First-principles data

Calculations on anti-NiAs-type niobium nitride with optB86b-vdW yield a near-Fermi-level density of states (DOS, window half-width ≈ 0.2 eV) of 0.198 states/eV per atom and an average v_F of 4.704 10⁵ m/s.

With HSEsol, we obtain for the (11-20) HgZnTe2 surface (P3m1) (4.5-Å-thick slab) a theoretical minimum direct band gap of 2.717 eV.

With SevenNet-l3i5+D3(BJ) (machine-learned potential), we obtain for Ba2TiSnO6 (Fm-3m) a volume of 14 Å³/atom.

With RPBE, we obtain for a neutral zinc vacancy (V_Zn) (4-fold site) in Zn2Sn3O8 (P6_3mc) (relative to the pure elements, supercell of 26 atoms) (remark: doubtful: it includes the strain energy of another functional's geometry) a defect formation energy of 5.5 eV.

Calculations on a slab model of the (100) surface of vanadium dioxide (VO2) (thickness t ≈ 11 Å) with PW91 yield a magnetic moment of 0.3 μB/atom.

With revPBE, we obtain for a germanium dopant on a boron site (Ge_B) in In2BAs3 (P3m1) (1 in every 4, with +3% equibiaxial strain parallel to (0001) in the ordered crystal's frame) (remark: doubtful: the cells may differ in a second way, such as a distortion that only some of them made, so their differences needn't come from the stated change) a near-Fermi-level density of states (DOS, window half-width ≈ 0.4 eV) of 0.131 states/eV per atom.

With DFT (LDA), we obtain for the (10-10) surface of wurtzite CdS (P63mc) (3.6 Å film) a CBM depth below vacuum of 4.2 eV. In the lab, CdS (P63mc) shows an electron affinity of 4.5 eV (approximate value).

With DFT-PBE, we obtain for Sn substituting for In (11-fold site) in Pd2In3 (P-3m1) (1 in 18) (remark: doubtful) a near-Fermi-level density of states (DOS, window half-width ≈ 0.4 eV) of 0.336 states/eV per atom.